Calculated properties

Crystal  Space group  Case  Method  Remark  Mean electron mass [m_e]
Ag2GeO2  C2/c  +2% uniaxial strain along [001]  PBEsol  -  0.78
rhombohedral FeF3  No. 167  -  PBEsol  doubtful  5.03
ZnSiN2  P3m1  -  PBEsol  -  0.23
Hf2SnBaO6  No. 123  -  PW91  doubtful  0.85
Si5Ge3  P-43m  +1.2% biaxial strain in the (111) plane  PBE  -  0.33
HgZnS2  No. 156  -  PBE  -  0.06
Lu2ZnO4  No. 139  -  PBEsol  -  0.33
GeSi4C5  R3m  -  GFN1-xTB (tight binding)  -  0.56